First-principles data

- CCHCHCHCC adsorbed on Mo(111): rev-vdW-DF2 (remark: this method missed its lab check) formation energy referenced to gas-phase CH4 and H2 4.67 eV
- adsorbed N atom on CN-precovered Ru(0001), CN precoverage 3.9 × 10¹⁴ cm⁻², 1.02 nm² cell: rev-vdW-DF2 (remark: this method missed its lab check on clean surfaces) formation energy referenced to gas-phase NH3 and H2 0.07 eV, adsorption energy penalty vs. the clean surface (positive = weaker binding) 0.44 eV